compound, symmetry, case, theory, result
triclinic La2IrAgZn, P-1, -, r2SCAN+SOC, average DOS within approximately ±0.4 eV of the Fermi level 0.651 states/eV per atom
Sr2CdO3, P-3m1, "(10-10) surface, 12.3 Å film", HSE06 hybrid DFT, calculated band gap 2.6 eV